DFT results

Calculations on the reaction O-H* + Hf(NMe2)4 → O-Hf(NMe2)3* + HNMe2 (Hf(NMe2)4 = tetrakis(dimethylamido)hafnium) at a full inhibitor layer of butanoic acid (bound by nPrCOOH + OH* → C4H7O2* + H2O; 5.0 per nm²), less one molecule per cell, on OH-terminated amorphous HfO2 (6.7 OH nm⁻²) (1.19 nm² cell, gas at 10 Pa) with transition-state theory on optB88-vdW//r2SCAN+rVV10 (remark: not checked against measurements; a surface atom is drawn up, over an unknown barrier; an unconfirmed saddle; one patch of a glass that a learned potential made; the top may be a constrained point on the way into the layer; with estimated vibrations) yield a log10 of the site-normalised net rate (s⁻¹) at 150 °C, parallel reactions not considered of -8.0, a log10 of the site-normalised net rate (s⁻¹) at 250 °C, parallel reactions not considered of -7.6 and a log10 of the site-normalised net rate (s⁻¹) at 350 °C, parallel reactions not considered of -7.4. Calculations on tetrakis(dimethylamido)hafnium adsorbed on a full inhibitor layer of (dimethylamino)dimethyl(3,3,3-trifluoropropyl)silane (bound by SiMe2(C2H4CF3)(NMe2) → SiC6H13NF3* + CH3*; 1.3 per nm²), less one molecule per cell, on clean tungsten (110) surface (1.48 nm² cell, gas at 10 Pa) with transition-state theory on rev-vdW-DF2//r2SCAN+rVV10 (remark: not checked against measurements; with estimated vibrations) yield a base-10 logarithm of the equilibrium fractional coverage of the intact adsorbate at 250 °C, without reactions of 0.0. With transition-state theory on rev-vdW-DF2//r2SCAN+rVV10, we obtain for the reaction Ru(tmm)(CO)3 → Ru(tmm)(CO)2* + CO* (Ru(tmm)(CO)3 = tricarbonyl(trimethylenemethane)ruthenium) at a full inhibitor layer of (3-aminopropyl)triethoxysilane (bound by APTES → SiC9H22NO3* + ½ H2; 1.3 per nm²) on clean ruthenium (0001) surface (1.57 nm² cell, gas at 10 Pa) (remark: not checked against measurements; from a constrained structure, not a true saddle; the inhibitors move aside, over an unknown barrier; the rate leaves out the wait in a deeper state, so may be far too fast; the top may be a constrained point on the way into the layer; with estimated vibrations) a log10 k_fwd (k_fwd in s⁻¹, adsorbed reactant) at 250 °C of 7.2. Calculations on the reaction [C6H6O3P]* + Ru(tmm)(CO)3 → [C6H6O3P]Ru(tmm)(CO)2* + CO (Ru(tmm)(CO)3 = tricarbonyl(trimethylenemethane)ruthenium) at a full inhibitor layer of phenylphosphonic acid (bound by PhPO3H2 → PC6H6O3* + ½ H2; 4.5 per nm²) on bare TiN(100) (1.78 nm² cell, gas at 10 Pa) with transition-state theory on rev-vdW-DF2//r2SCAN+rVV10 (remark: not checked against measurements; from a constrained structure, not a true saddle; its electronic state is in doubt; with estimated vibrations) yield a log10 k_fwd (k_fwd in s⁻¹, adsorbed reactant) at 250 °C of -44.1. Calculations on bis(ethylcyclopentadienyl)ruthenium adsorbed on Ge(100)-2×1:H, with a single H on every dimer atom (1.28 nm² cell) with transition-state theory on HSE06-D3(BJ)//r2SCAN+rVV10 (remark: not checked against measurements) yield an Arrhenius desorption activation energy of the intact molecule at 250 °C of 0.75 eV, a base-10 logarithm of the rate constant for desorption of the intact molecule in s⁻¹ at 150 °C of 8.3, a base-10 logarithm of the rate constant for desorption of the intact molecule in s⁻¹ at 250 °C of 10.1, a base-10 logarithm of the rate constant for desorption of the intact molecule in s⁻¹ at 350 °C of 11.2 and a base-10 logarithm of the rate constant for desorption of the intact molecule in s⁻¹ at 450 °C of 12.0. With transition-state theory on optB88-vdW//r2SCAN+rVV10 (no better than guessing on published processes), we obtain for the initial uptake of bis(N,N'-diisopropylacetamidinato)cobalt with no inhibitor on clean Cu(111) compared with amorphous SiO2 with an OH density of 4.1 nm⁻² (precursor at 10 Pa) (remark: r2SCAN+rVV10 missed its lab check on sticking probabilities; first steps on ideal surfaces, not a film's selectivity; one patch of a glass that a learned potential made; the slab has a lower form; this approach missed its lab check on selectivity; uptake on Cu(111) may be too high; uptake on SiO2 is rough) a log10 of the Cu(111)/SiO2 uptake rate ratio at 150 °C of 0.0, a log10 of the Cu(111)/SiO2 uptake rate ratio at 250 °C of 0.6 and a log10 of the Cu(111)/SiO2 uptake rate ratio at 350 °C of 1.3. With RPBE//r2SCAN+rVV10, we obtain for the reaction HfCp(NMe2)3 → Hf(NMe2)3* + C5H5* (HfCp(NMe2)3 = (cyclopentadienyl)tris(dimethylamido)hafnium) on bare Cu(100) (1.01 nm² cell) (remark: r2SCAN+rVV10 missed its lab check on barriers; a higher saddle may lie on the way) an apparent activation energy relative to the separated reactants of 2.40 eV. Calculations on the reaction MoH2(C5H5)* + H2 → MoH3* + CpH on amorphous Si3N4 with 4.3 NH2 and 4.3 NH per nm², carrying the product of N-H* + MoCp2H2 → N-MoH2(C5H5)* + CpH (1.16 nm² cell) with HSE06-D3(BJ)//r2SCAN+rVV10 (remark: not checked against measurements; its edge-sharing tetrahedra may be unusually reactive; one patch of a glass that a learned potential made; the slab has a lower form) yield a ΔE_rxn (separated reactants → adsorbed products) of 0.46 eV, a reaction energy including product desorption, relative to the separated reactants of 2.75 eV, a ΔE_rxn (separated reactants → separated products, surface annealed) of 2.04 eV and a desorption energy E_des of the gas-phase product of 2.28 eV. With rev-vdW-DF2//r2SCAN+rVV10, we obtain for the reaction C2H3O2* + H2 → AcOH + H* at a full inhibitor layer of acetic acid (bound by AcOH + OH* → C2H3O2* + H2O; 4.1 per nm²) on amorphous MoO3 with 4.1 OH per nm² (a model of molybdenum's native oxide) (1.46 nm² cell) (remark: r2SCAN+rVV10 missed its lab check on layers' densities and losses; one patch of a glass that a learned potential made; the reference surface relaxed to a lower form) a reaction energy including product desorption, relative to the separated reactants of 0.89 eV. Calculations on the reaction O-H* + HfCl4 → O-HfCl3* + HCl on GaN(0001) with θ(OH) = 0.75 and θ(H2O) = 0.25 per top-layer Ga atom (1.05 nm² cell) with ωB97M-V//r2SCAN+rVV10 (remark: r2SCAN+rVV10 missed its lab check on barriers; a lower path may exist; includes a surface proton's move; other bonds change too; the polar slab has an unscreened field; the slab has a lower form) yield an activation barrier from the adsorbed state of 0.31 eV. Calculations on the reaction C6H11O* + H2 → C6H12O + H* at a full inhibitor layer of 3-hexyne (bound by hexyne + H* → C6H11*; 2.8 per nm²) on wurtzite CoO(0001) with 5.7 bridging OH per nm² (a model of cobalt's native oxide) (1.40 nm² cell) with r2SCAN+rVV10 (remark: this method missed its lab check on layers' densities and losses) yield an activation barrier from the adsorbed state of 0.93 eV, an apparent activation energy relative to the separated reactants of 0.90 eV, a ΔE_rxn (separated reactants → adsorbed products) of 0.87 eV, a reaction energy including product desorption, relative to the separated reactants of 1.87 eV, a ΔE_rxn (separated reactants → separated products, surface annealed) of 1.58 eV and a desorption energy E_des of the gas-phase product of 1.00 eV. With transition-state theory on ωB97M-V//r2SCAN+rVV10, we obtain for the reaction RuCpEt(CO)2 → Ru(C5H5)Et(CO)* + CO (RuCpEt(CO)2 = dicarbonyl(cyclopentadienyl)(ethyl)ruthenium) at a full inhibitor layer of bis(dimethylamino)dimethylsilane (bound by SiMe2(NMe2)2 + H* → SiC4H12N* + C2H7N; 2.1 per nm²) on OH-terminated amorphous SiO2 (4.1 OH nm⁻²) (1.45 nm² cell, gas at 10 Pa) (remark: not checked against measurements; from a constrained structure, not a true saddle; one patch of a glass that a learned potential made; the slab has a lower form; with estimated vibrations) a log10 of the site-normalised net rate (s⁻¹) at 150 °C, parallel reactions not considered of -20.2, a log10 of the site-normalised net rate (s⁻¹) at 250 °C, parallel reactions not considered of -16.5 and a log10 of the site-normalised net rate (s⁻¹) at 350 °C, parallel reactions not considered of -14.0. Calculations on the reaction Si-H* + Ru(PhEt)(Et-chd) → Si-Ru(Et-chd)(PhEt·H)* (Ru(PhEt)(Et-chd) = (1-ethyl-1,4-cyclohexadiene)(ethylbenzene)ruthenium) on 4H-SiC(0001), with one H on each top Si atom (0.98 nm² cell) with r2SCAN+rVV10 (remark: this method missed its lab check on barriers; a higher saddle may lie on the way; a lower path may exist; crowded by its periodic images; on the hexagonally stacked one of this polytype's two terraces) yield an activation barrier from the adsorbed state of 2.50 eV. Calculations on H2 adsorbed on a full inhibitor layer of trimethoxy(propyl)silane (bound by Si(nPr)(OMe)3 → SiC6H15O3* + ½ H2; 1.8 per nm²) on clean platinum (111) surface (1.67 nm² cell) with r2SCAN+rVV10 yield a change in the surface-normal dipole moment per cell on adsorption, positive if its positive end is on the vacuum side of 0.00 e Å, a work function change upon adsorption of 0.00 eV, a vibrational zero-point term in the adsorption energy of 0.07 eV and an entropy of adsorption in the harmonic approximation at 250 °C and 1 bar of -82 J/(mol K). Calculations on the reaction O-H* + Ru(EtCp)(dmpd) → O-Ru(dmpd)* + EtCpH (Ru(EtCp)(dmpd) = (2,4-dimethylpentadienyl)(ethylcyclopentadienyl)ruthenium) on amorphous Ta2O5 with 4.7 OH per nm² (1.27 nm² cell, gas at 10 Pa) with transition-state theory on r2SCAN+rVV10 (remark: this method missed its lab check on sticking probabilities; one patch of a glass that a learned potential made; the product can fall back, so it assumes a further step that takes 1 s; the saddle may be that of another motion; the slab has a lower form) yield a log10 of the site-normalised net rate (s⁻¹) at 150 °C, parallel reactions not considered of -8.7, a log10 of the site-normalised net rate (s⁻¹) at 250 °C, parallel reactions not considered of -8.2, a log10 of the site-normalised net rate (s⁻¹) at 350 °C, parallel reactions not considered of -6.4 and a log10 of the site-normalised net rate (s⁻¹) at 450 °C, parallel reactions not considered of -5.0. With optB88-vdW//r2SCAN+rVV10, we obtain for the reaction O-[C6H12BO2]* + MoO2Cl2 → O-MoO2Cl* + [C6H12BO2]Cl at a full inhibitor layer of pinacolborane (bound by HBpin + H* → BC6H12O2* + H2; 2.7 per nm²) on OH-terminated amorphous Al2O3 (7.2 OH nm⁻²) (1.11 nm² cell) (remark: not checked against measurements; an unconfirmed saddle; one patch of a glass that a learned potential made; the slab has a lower form) an apparent activation energy relative to the separated reactants of 0.10 eV and an activation barrier from the adsorbed state of 0.86 eV. With optB88-vdW//r2SCAN+rVV10, we obtain for H2 adsorbed on AlN(0001), with NH2 on three in four of the top Al atoms and NH3 on the rest, carrying the product of Mo(C6H6)2 → Mo(C6H6)* + C6H6 (1.00 nm² cell) (remark: not checked against measurements; the polar slab has an unscreened field; the precursor's own reaction is doubtful) an energy change on adsorption of the intact molecule (negative if bound) of -0.08 eV. With transition-state theory on optB88-vdW//r2SCAN+rVV10 (no better than guessing on published processes), we obtain for the initial uptake of (1-ethyl-1,4-cyclohexadiene)(ethylbenzene)ruthenium with no inhibitor on bare Ru(0001) versus bare amorphous HfO2 (precursor at 10 Pa) (remark: r2SCAN+rVV10 missed its lab check on sticking probabilities; first steps on ideal surfaces, not a film's selectivity; one patch of a glass that a learned potential made; the limits are for a further step that takes 1 s or no time; this approach missed its lab check on selectivity; uptake on Ru(0001) may be too high; uptake on bare HfO2 is rough) a lower limit of log10 of the uptake rate on Ru(0001) divided by that on uncovered HfO2 at 250 °C of 0.0 and an upper limit of log10 of the precursor uptake rate on Ru(0001) divided by that on the bare HfO2 surface at 250 °C of 1.9. Calculations on the reaction [C3H4F3S]* + MoO2Cl2 → Cl* + [C3H4F3S]MoO2Cl* at a full inhibitor layer of CF3C2H4SH (bound by CF3C2H4SH → C3H4SF3* + ½ H2; 5.9 per nm²), less one molecule per cell, on clean molybdenum (110) surface (1.54 nm² cell) with rev-vdW-DF2//r2SCAN+rVV10 (remark: not checked against measurements; the reference layer relaxed to a lower form) yield a ΔE_rxn (separated reactants → adsorbed products) of -2.41 eV. With transition-state theory on rev-vdW-DF2//r2SCAN+rVV10, we obtain for the reaction Mo(NtBu)2(NMe2)* + H2 → MoH(NtBu)2* + HNMe2 on Cu2O(100) with 5.6 bridging OH per nm² (a model of copper's native oxide), carrying the product of O-H* + Mo(NtBu)2(NMe2)2 → O-Mo(NtBu)2(NMe2)* + HNMe2 (1.43 nm² cell, gas at 10 Pa) (remark: not checked against measurements; a higher saddle may lie on the way; an approximate top, which may be no true saddle) a log10 of the site-normalised net rate (s⁻¹) at 150 °C, parallel reactions not considered of -7.7, a log10 of the site-normalised net rate (s⁻¹) at 250 °C, parallel reactions not considered of -5.8, a log10 of the site-normalised net rate (s⁻¹) at 350 °C, parallel reactions not considered of -4.5 and a log10 of the site-normalised net rate (s⁻¹) at 450 °C, parallel reactions not considered of -3.5. With transition-state theory on optB88-vdW//r2SCAN+rVV10, we obtain for MoO2Cl2 adsorbed on a full inhibitor layer of butanal (bound by butanal → C4H7O* + ½ H2; 6.1 per nm²), less one molecule per cell, on clean cobalt (0001) surface (1.47 nm² cell) (remark: not checked against measurements; it binds more strongly between the inhibitors; the reference layer relaxed to a lower form; with estimated vibrations) a base-10 logarithm of the rate constant for desorption of the intact molecule in s⁻¹ at 250 °C of 12.8.